DFT results

PdLi in No. 187 by LAK (remark: not checked against measurements) => total Fermi surface area, summed over both spins 25.0 Å⁻², v<sub>F</sub> (Fermi-surface average) 9.90 ×10⁵ m/s, electronic density of states at the Fermi energy, N(E<sub>F</sub>) 0.222 states/(eV atom)